Task: estimate the transition-state theory on RPBE//r2SCAN+rVV10 result for the reaction C2H4(g) → C2H4* (addition to dangling bonds; one C atom bonds to each site) at two top atoms that face each other across a trough (bare Ge and bare Ge) on otherwise hydrogen-terminated Ge(110) surface (1.36 nm² cell) (remark: r2SCAN+rVV10 missed its lab check on barriers).
Answer: log10 of the gas-surface reaction rate in s⁻¹ per free site at a reactant gas pressure of 1 Torr and 300 °C 0.2, log10 of the gas-surface reaction rate in s⁻¹ per free site at a reactant gas pressure of 1 Torr and 400 °C 0.5 and log10 of the gas-surface reaction rate in s⁻¹ per free site at a reactant gas pressure of 1 Torr and 500 °C 0.7

Task: estimate the HSE06 hybrid DFT result for the F_i-O_i complex in diamond cubic silicon [No. 227] (net spin 1 μB at charge 0 and 0 μB at charge -1, in a metastable form at charge -1) (remark: one charge is never the lowest (negative U); one charge would lose its carrier to a band; such values missed their lab check).
Answer: FWHM at 0 K of the luminescence from hole capture by a centre of charge -1 0.15 eV

Task: estimate the transition-state theory on r2SCAN+rVV10 result for the reaction Si-O + NH3 → Si-NH2 + H-O of one molecule with one Si-O bond in Y2Si2O7 in the amorphous state (at one 1.64 Å bond picked as typical, with the attacked Si bonded to 4 O, and the leaving O to 1 Si and 2 Y at angles of 121° and 128° to the bond) (remark: not checked against measurements; a learned potential made the glass; other bonds change too; may be several orders of magnitude too high; the search is unsure in glasses with a metal; the highest of 4 saddles; the H passes by way of another atom; rough, as the saddle's unstable mode wasn't resolved; a higher saddle may lie on the way; no tunnelling or back reaction).
Answer: common logarithm of the rate per bond in s⁻¹ at sorption equilibrium with 1 bar of gas at 25 °C -37.9

Q: What does transition-state theory on r2SCAN+rVV10 give for the reaction Si-O + HCl → Si-Cl + H-O of one molecule with one Si-O bond in amorphous HfSiO4 (at one 1.65 Å bond picked as typical, with the attacked Si bonded to 4 O, and the leaving O to 1 Si and 2 Hf at angles of 125° and 137° to the bond) (remark: not checked against measurements; a learned potential made the glass; the highest of 2 saddles; rough, as the saddle's unstable mode wasn't resolved; leaves out any barrier to the bond's final parting; no tunnelling or back reaction)?
A: The log10(A/s⁻¹) at 25 °C (ZPE term included in A) is 11.5, the log10(A/s⁻¹) at 400 °C (ZPE term included in A) is 12.1 and the log10(A/s⁻¹) at 900 °C (ZPE term included in A) is 12.3.

Task: estimate the LAK ΔSCF on r2SCAN geometries result for the nearest metal to an H on metal at an O vacancy holding one H (charge -1; with two electrons trapped on metals) in amorphous InGaZnO_x (In/Ga/Zn molar ratio 5/1/6) (remark: not checked against measurements; a learned potential made the glass; most sites may ionize in a larger cell; some sites include a lasting rearrangement of the glass; most sites are probably less stable than at charge +1).
Answer: In 3d binding energy shift scatter (1σ, 8 sites where the selected atom is In) 0.25 eV

Q: What does RPBE on r2SCAN geometries give for yttrium diffusion by exchange with a vacancy in purple gold [No. 225] (on Al's site, paired with a vacancy of Al, rich limits set by the pure elements or spontaneous vacancies, ignoring other compounds) (remark: the same calculation in r2SCAN missed its lab check; may not be converged with the cell's size; diffusion in real samples may be far faster)?
A: The activation energy of diffusion with equilibrium vacancies, Au-rich is 1.23 eV and the activation energy of diffusion with equilibrium vacancies, Al-rich is 1.86 eV.

Task: estimate the rev-vdW-DF2 result for the band of the antisymmetric Si-C stretch of CH3 bonded to Si (one mode per cell) at the reacting site after the step O-H* + O-SiMe2(NMe2)* → (O)2SiMe2* + HNMe2 (earlier: SiMe2(NMe2)2 binds at O-H and loses NMe2 as HNMe2) on OH-terminated α-Al2O3(0001) with 15.3 bridging OH nm⁻² (1.4 nm² cell) (remark: not checked against measurements; the product may have lower forms).
Answer: infrared intensity I⊥ (per cell, field perpendicular to the surface plane) 0.0 km/mol

Q: What does DD-r2SCAN give for Ni_La in hexagonal lanthana [No. 164] (net spin 5 μB at charge +2 and 4 μB at charge +1) (remark: the same atoms are lower as another defect; the spin is unsure; one vibration describes it poorly; the host also self-traps holes; such barriers missed their lab check, and real ones can be far lower)?
A: The Marcus barrier for hole capture in charge state +1 is 0.00 eV.

Task: estimate the PBEsol at r2SCAN's lattice result for Sn on Ga's site next to interstitial F in wurtzite GaN [P63mc] (charge +1, C1 symmetry, local vibrational mode: the 3rd highest of 3, mainly a stretch of Ga-F, in a phonon gap) (remark: its lab check passed, but had no case like this).
Answer: vibrational frequency in the harmonic approximation 414 1/cm

Task: estimate the r2SCAN meta-GGA result for tungsten carbide [No. 187] (WC-type structure, in hydrostatic tension) (remark: past the first instability in r2SCAN).
Answer: d_min(W–C) at peak stress (neighbor pairs of the unstrained lattice) 2.54 Å and d_max(W–C) at peak stress over pairs that are neighbors at zero strain 2.54 Å

Q: What does rev-vdW-DF2 with HSE06 band edges give for Au_Hf in ordered Hf0.5Zr0.5O2 [No. 4] (an ordered alloy, with the pure elements as reservoirs) (remark: not checked against measurements)?
A: The defect formation energy with EF halfway between the VBM and CBM is 10.82 eV and the most stable charge state with the Fermi level at midgap is -1 e.

Task: estimate the r2SCAN-D4//ωB97X-D3(BJ) result for the reactant complex of the gas-phase abstraction Rh(EtCp)(cod) + CH3 → Rh(cyclo[CH2CH2CHCHCH2CHCHCH])(EtCp) + CH4 (doublet; cod: 1,5-cyclooctadiene) (remark: not checked against measurements).
Answer: enthalpy relative to the separated reactants at 298 K -1.3 kJ mol⁻¹

Task: estimate the r2SCAN meta-GGA result for a Zn atom (bonded to 5 O at 1.95 to 2.18 Å) in amorphous InGaZnO_x (In/Ga/Zn molar ratio 2/1/3) (defect-free, quenched sample 5) (remark: such values missed their lab check; a learned potential made the glass).
Answer: C_Q (e²qQ/h) of ⁶⁷Zn -26.9 MHz and η (EFG) 0.72

Q: What does rev-vdW-DF2//r2SCAN+rVV10 give for the ligand transfer F* + BBr3 → Br* + BFBr2, which hands Br to a top Zn atom (originally bonded to 5 F) on ZnF2(110) (1.65 nm² cell) (remark: not checked against measurements)?
A: The energy of the deepest minimum found relative to the separated reactants is -1.78 eV.

Q: What does HSE06 hybrid DFT give for the Nb_Hf-V_O complex in monoclinic hafnia (charge +2, spin 1/2, on the O site with 3 Hf at a mean 2.08 Å, about C1 symmetry, nucleus: Hf with 7 O at 2.04 to 2.30 Å, 3.48 Å from the atom with the most spin) (remark: hardly checked against measurements for such a metal; the isotropic part lacks core polarization)?
A: The ¹⁷⁷Hf isotropic hyperfine parameter a_iso is 19.9 MHz and the ¹⁷⁷Hf dipolar HFC A_dip (A∥ = A_iso + 2A_dip) is 0.85 MHz.

Q: What does PBEsol on r2SCAN+rVV10 geometries give for a free-standing (001) film of 8 cation layers cut from polar orthorhombic (Pca21) ZrO2 (polar axis c, 1×2 cell, with 1 × (O²⁻ added on the positive face and O²⁻ taken off on the negative face) per 53 Å² cell) (remark: not checked against measurements; rough, as the bare film leaves this phase)?
A: The total-energy difference from the pristine slab per charge pair introduced at the surfaces (negative = stabilizing) is 2.881 eV.

Task: estimate the HSE06 hybrid DFT result for Fe on Ga's site next to Zn on Ga's site in β-Ga2O3 [C2/m] (charge +2, spin 3, on the Ga site with 4 O at a mean 1.84 Å and the Ga site with 6 O at a mean 2.00 Å, about C1 symmetry, nucleus: O with 3 Ga at 1.87 to 2.04 Å, 5.77 Å from the atom with the most spin) (remark: the ground state is unsure).
Answer: ¹⁷O hyperfine coupling (Axx + Ayy + Azz)/3 -10.9 MHz, A_dip(¹⁷O) (A∥ = A_iso + 2A_dip) -8.21 MHz, N↑ − N↓ in the atom's Voronoi cell 0.292 electrons, PAW-sphere s spin population of the atom 0.010 electrons and p contribution to the site's PAW-sphere spin magnetisation 0.255 electrons

Task: estimate the rev-vdW-DF2 result for an ordered monolayer of the amine C18H39N (R-NH2 → RNH2*, R = octadecyl) on bare rutile TiO2(110) (3.49 molecules per nm², 2 per cell) (remark: not checked against measurements; sensitive to the slab's thickness).
Answer: ΔE_rxn per molecule (vs uncoated surface + gas, negative if favourable) -2.63 eV and energy change per unit area on reaction of the gas with the uncoated surface (negative if energy is released) -9.2 eV/nm²

Q: What does DFT-LDA give for an antiparallel bilayer of H-WTe2 in AbA BaB stacking (sites lettered from the bottom, anions in capitals) (remark: not checked against measurements)?
A: The VB edge position relative to E_vac on the upper side is -4.906 eV and the vacuum-aligned CBM (top-side vacuum reference) is -3.902 eV.

Q: What does r2SCAN ΔSCF give for the nearest metal to an H on metal at an O vacancy holding two H (charge +2) in indium gallium oxide (amorphous, 3 In per 1 Ga) (remark: not checked against measurements; a learned potential made the glass; without the cell's charged background, about 0.2 eV higher per unit of positive charge; some sites include a lasting rearrangement of the glass)?
A: The ΔEB(Ga 2p) relative to the Ga average in the defect-free film (mean of 5 sites where the atom is Ga) is 0.17 eV, the lowest Ga 2p binding energy shift among 5 Ga sites with respect to the Ga average in the defect-free film is -0.18 eV and the XPS binding-energy shift of Ga 2p from the gallium average in the defect-free film (highest value among 5 sites where the probed atom is Ga) is 0.52 eV.

Task: estimate the LDA on PBEsol geometries result for randomly distributed substitutional Ga on Si sites in titanium disilicide [No. 70] (2.9 per 100 lattice sites, or 4% of the Si sites).
Answer: electronic density of states at the Fermi energy, N(EF) 0.41 states/(eV atom)

Task: estimate the r2SCAN+rVV10 result for the reaction Si-O + NH3 → Si-NH2 + H-O of one molecule with one Si-O bond in borosilicate glass with a 4:15 molar ratio of boron to silicon (model composition Si30B8O72) (at one 1.62 Å bond picked for a low transition state, with the attacked Si bonded to 4 O, and the leaving O to 1 B and 1 Si at an angle of 126° to the bond) (remark: this method missed its lab check on reaction energies; the glass is a bond-switching model; other bonds change too).
Answer: reaction free energy (25 °C, 1 bar of each gas) 0.86 eV, reaction free energy (400 °C, 1 bar of each gas) 1.48 eV and reaction free energy (900 °C, 1 bar of each gas) 2.27 eV

Q: What does HSE06 hybrid DFT give for W_Ga in zinc-blende gallium(III) arsenide [No. 216] (charge 0, spin 1/2, about D2d symmetry, nucleus: Ga with 4 As at 2.45 to 2.46 Å, 8.02 Å from the atom with the most spin, mean of 4 alike) (remark: the ground state is unsure; the isotropic part lacks core polarization)?
A: The isotropic hf interaction constant a of ⁶⁹Ga is 6.12 MHz and the dipolar hyperfine coupling T(⁶⁹Ga) (A∥ = A_iso + 2T) is 0.40 MHz.

Q: What does HSE06-D3(BJ)//r2SCAN+rVV10 with a ωB97M-V cluster correction give for the reaction O-H* + SiH3(NiPr2) → O-SiH3* + HNiPr2 (first ligand exchange) on dried amorphous SiO2, with strained, exposed Si and 1.4 free OH per nm² (1.45 nm² cell) (remark: r2SCAN+rVV10 missed its lab check on barriers; a more strongly bound state lies off this path; may bind too strongly, as part of the slab is held; one patch of a glass that a learned potential made; the gas binds more strongly elsewhere, from where a barrier would be higher)?
A: The activation energy from the adsorbed state is 0.27 eV.

Q: What does r2SCAN+rVV10 give for the polar Pca2₁ phase of ZrO2 with 6.25 cat.% In and compensating vacancies on 1.56% of O sites ((111) film at +2% biaxial strain, one quasi-random Zr30In2O63 cell, uniform polarization reversal with the polar and spacer layers swapping roles) (remark: not checked against measurements)?
A: The polarization switching barrier is 24.9 meV per formula unit, the energy of the switched state referenced to the as-built state, dopants staying on the same sites is 5.9 meV per formula unit, the c-axis spontaneous polarization, half the polarization change on switching is 44.0 μC/cm2 and the out-of-plane spontaneous polarization is 25.1 μC/cm2.

Task: estimate the HSE06 hybrid DFT result for an O dangling bond (backed by one Si) with added CH3 near the interface of SiO2 on the polar faces of 4H-SiC (3.3 Å into the amorphous SiO2 from interface 1, the Si face, (0001), of 4H-SiC against SiO2) (remark: one site in one model; the site was built around H, so may be tight; a lower structure may be missing; not checked against measurements).
Answer: EB vs. free CH3 radical, positive if bound, constant charge 0 3.19 eV, binding energy (positive if bound) relative to a free CH3 radical (Fermi level at the VBM of 4H-SiC) 4.56 eV, binding energy (positive if bound) relative to a free CH3 radical (Fermi level at mid-gap of 4H-SiC) 2.72 eV and binding energy (positive if bound) relative to a free CH3 radical (Fermi level at the CBM of 4H-SiC) 1.15 eV

Task: estimate the rev-vdW-DF2 result for an ordered monolayer of the sulfonic acid C18H38O3S (R-SO3H → RSO3* + ½ H2, R = octadecyl) on bare Ta(110) (4.35 molecules per nm², 1 per cell) (remark: this kind of calculation missed its lab check; such tilts were far too large).
Answer: chain tilt angle from the surface normal 37 degrees

Task: estimate the HSE06 on r2SCAN geometries result for an O atom (bonded to 2 Ga at 1.79 Å) in gallium zinc oxide (amorphous, 2 Ga per 1 Zn) (defect-free, quenched sample 4) (remark: such values missed their lab check; a learned potential made the glass; the sign means little, as η is near 1).
Answer: NQCC C_Q for ¹⁷O 5.14 MHz

Q: What does rev-vdW-DF2 give for the reaction Ru(hfac)2(CO)2(g) + 7/2 O2(g) → Ru(s) + 5 CF2O(g) + CO2(g) + 6 CO(g) + 2 HF(g) (hfac: hexafluoroacetylacetonate) (remark: this method missed its lab check, putting depositions too far uphill)?
A: The ΔEel for the reaction is -7.77 eV, the thermodynamic driving force as ΔG of reaction at 200 °C, each gas at 1 bar is -15.90 eV, the thermodynamic driving force as ΔG of reaction at 300 °C, each gas at 1 bar is -17.46 eV and the thermodynamic driving force as ΔG of reaction at 400 °C, each gas at 1 bar is -19.01 eV.

Task: estimate the r2SCAN meta-GGA result for an O vacancy near an interface of the Hf0.5Zr0.5O2/SiO2/Si(001) stack (2.6 Å into the amorphous SiO2 from interface 4, the lower (001) face of Si against SiO2, at a site bonded to 2 Si, Fermi level at the VBM of Si, against O2 molecules) (remark: one site in one model; not converged with the cell's size; not checked against measurements).
Answer: formation energy of the +1 charge state 6.90 eV

Q: What does r2SCAN meta-GGA give for an O atom (bonded to 2 In and 2 Zn; 3.48 Å from the defect) at two interstitial H from a split H2 (charge 0; as one H on metal and a hydroxyl; the metals nearest to either H are Zn at 1.6 Å, Zn at 2.4 Å, Zn at 2.4 Å, Zn at 2.5 Å and In at 2.6 Å) in indium zinc oxide (amorphous, 1 In per 2 Zn) (remark: such values missed their lab check; a learned potential made the glass)?
A: The NQCC C_Q for ¹⁷O is 2.80 MHz and the η (EFG) is 0.66.

Task: estimate the ωB97M-V/SMD//B3LYP-D4 result for the fourth transition state in the aqueous cleavage of the Si-Si bond of SiF2-Si on an edge of a ten-atom cage cut from silicon and capped with H, as on a (100) face (a cluster model of silicon) by acid hydrolysis with H3O⁺ (3 further explicit waters, etchant at 1 mol/L, associative path; at this point: H transfer).
Answer: charge of the central Si in Knizia's intrinsic atomic orbital scheme 1.65 e and leaving-silicon IAO charge -0.32 e